1. Mg₂Sc₃Ag (P4/mmm), Li substitutional on Ag, doped with 11.1% lithium: HSE12s density of states within about 0.4 eV of the Fermi level 0.710 states/eV per atom
2. FePt₅ (P4/mmm), (110) surface plane, thickness t = 5.8 Å: DFT (PBEsol) mean distance to the nearest neighbour 2.646 Å, distance between the film's outermost nuclei 3.796 Å, shortest distance between two atoms 2.558 Å
3. CaZrV2O8 (I-4m2), (100) surface, 3.5 Å film: LDA+U electron affinity 4.22 eV
4. Pb5S3Se2 (C2/m), (110) surface, 8.0 Å film: r2SCAN+SOC ionization energy 4.81 eV
5. Sr₂PdAg (P4/mmm), (110) surface plane, thickness t = 5.3 Å: r2SCAN meta-GGA work function 2.25 eV
6. SrLa₃Al₈ (Cm), neutral La antisite on the Al site (site 1 of 4), relative to the pure elements, supercell of 36 atoms: HSE06 hybrid DFT (remark: doubtful: it includes the strain energy of another functional's geometry) defect formation energy 1.77 eV
7. YPdGa₂ (Cmcm), neutral Y antisite on the Pd site, relative to the pure elements, supercell of 32 atoms: r2SCAN+D3(BJ)+SOC defect formation energy 2.92 eV
8. BaCoAuP (P4/nmm), (100) surface plane, thickness t = 5.7 Å: DFT (PBEsol) work function 3.48 eV
9. MgNi₅ (Cmmm), (010) surface plane, thickness t = 10.7 Å: r2SCAN meta-GGA net moment 0.51 μB/atom
10. GeBiTe₃ (P1̄), Ga substitutional on Ge, sublattice concentration 1/6: DFT-LDA (remark: doubtful: it includes the strain energy of another functional's geometry) substitution energy -0.32 eV
11. Ti₄FeNi (Cmmm), (010) surface plane, thickness t = 14.3 Å: r2SCAN meta-GGA (remark: doubtful) net moment 0.21 μB/atom
12. Na₃Mg₂BiO₆ (C2/m), neutral Li interstitial, relative to the pure elements, supercell of 36 atoms: r2SCAN meta-GGA defect formation energy -0.05 eV